Simulation summary

The band of the antisymmetric N-C stretch of CH3 bonded to N (mixed with the rock of CH3 bonded to N; the 2nd highest in wavenumber of 3 such; one mode per cell) at the reacting site after the step HfCp(NMe2)3 → Hf(C5H5)(NMe2)2* + NMe2* on clean Si(100)-p(2×2) with buckled dimers (lateral cell size 1.2 nm²) was studied in GGA-PBEsol (remark: the product may have lower forms), where its harmonic wavenumber equals 1153 cm-1.

An ordered alloy with O substituting for 1 of 8 N atoms in aluminum nitride (space group No. 186) (wurtzite, uncharged Al8N7O cell with P1 symmetry, tension along [0001] under otherwise stress-free conditions) was studied in RPBE (remark: not checked against measurements; may be of another magnetic state; the cell distorts with no load, and only one orientation of that was followed; a metastable form, as the cell has a lower one with no load; earlier instabilities weren't tested), where its change in the ideal tensile strength from the pure host's equals -33.8 %.

The reaction O-H* + Ta(NtBu)(NEt2)3 → O-Ta(NtBu)(NEt2)2* + HNEt2 (first ligand exchange) on amorphous HfO2 with a surface OH concentration of 6.7 per nm² (1.19 nm² slab cell) was studied in RPBE//r2SCAN+rVV10 (remark: not checked against measurements; one patch of a glass that a learned potential made), where its adsorption energy before reaction (negative if bound) equals 1.27 eV and its reaction energy (from the separated reactants to the separated products, at the best site found) equals -0.47 eV.

Within HSE06 on r2SCAN geometries, a Ga atom (bonded to 4 O; 3.67 Å from the defect) at interstitial H (charge +1; as a hydroxyl; nearest metals Zn at 2.4 Å, Ga at 2.5 Å, Ga at 2.8 Å, Ga at 2.8 Å and Ga at 2.9 Å) in Ga-Zn-O in the amorphous phase (Ga:Zn at. ratio 2:1) (remark: such values missed their lab check; a learned potential made the glass; includes a lasting rearrangement of the glass) is found to have a quadrupole coupling C_Q of ⁷¹Ga of -12.3 MHz.

The reaction Sn-O + HF → Sn-F + H-O of one molecule with one Sn-O bond in ZnSnO3 with an amorphous structure (at a representative 2.04 Å Sn–O bond, with the attacked Sn coordinated by 6 O, and the leaving O by 2 Sn and 1 Zn at 127° and 128° to that bond) was studied in rev-vdW-DF2 on r2SCAN+rVV10 geometries (remark: the same calculation in r2SCAN+rVV10 missed its lab check on reaction energies; a learned potential made the glass; other bonds change too; the search is unsure in glasses with a metal; the molecule falls apart with no barrier; the attacked bond doesn't fully break; includes a lasting rearrangement of the glass), where its reaction energy (from the free gas and the empty glass, negative if favourable) equals 0.09 eV.

Within GGA-PBEsol, one germanium atom adsorbed on a 1T-phase PtSe2 monolayer (remark: not checked against measurements) is found to have an adsorption energy from the free atom (negative if bound) of -2.658 eV.

A Ga atom (bonded to 5 O at 1.89 to 1.96 Å) in glassy Ga2O3 (sample 5, generated by quenching, no defect introduced) was studied in LAK on r2SCAN geometries (remark: such values missed their lab check; a learned potential made the glass), where its quadrupole coupling C_Q of ⁷¹Ga equals 20.8 MHz.

Within r2SCAN+rVV10, the band of the torsion of OH bonded to Si (mixed with the Hf-C stretch of CH3 bonded to Hf; one mode per cell) at the reacting site after the step O-H* + HfCp2Me2 → O-Hf(C5H5)2Me* + CH4 on α-cristobalite SiO2(101) with 4.9 single silanols per nm² (1.6 nm² cell) (remark: such values missed their lab check in r2SCAN+rVV10; the product may have lower forms) is found to have a harmonic wavenumber of 457 cm-1 and a harmonic wavenumber with D in place of H of 345 cm-1.